ordered W0.25Mo0.75Se0.5S1.5 [P-6m2] by r2SCAN and r2SCAN+rVV10 -> maximum Pockels coefficient r_max 0.02 pm/V, maximum n³r 1.06 pm/V, largest n³r divided by the dielectric constant along the field 0.07 pm/V
RbCO2N5 [Cc] by DFT-r2SCAN -> maximum Pockels coefficient r_max 3.14 pm/V, maximum n³r 11.9 pm/V, largest n³r divided by the dielectric constant along the field 2.70 pm/V